DFT results

Compound & Space group & System & Functional & Calculated band gap [eV] \\
\hline
rock-salt MgS & - & - & DFT-HSE06 & 3.8 \\
Ge7Se6Te & C2/m & - & DFT-HSE06 & 0.3 \\
GaBiO & R-3m & - & AM05 & 0.0 \\
IrCu2Te6 & P-31m & - & r²SCAN-L & 0.0 \\
KMgBiBr6 & P312 & at 3 GPa & DFT-HSE06 & 4.3 \\
Pb5Sn2Se7 & Immm & Immm ordering, 43% unlike pairs & BLYP & 0.2 \\
Ir3RuCu2 & P4mm & on the lattice of Ir3NiCu2 & DFT-r2SCAN & 0.0 \\
RuF2Cl2 & Cmmm & with the lattice vectors of RuF2Br2 & DFT-HSE06 & 2.7 \\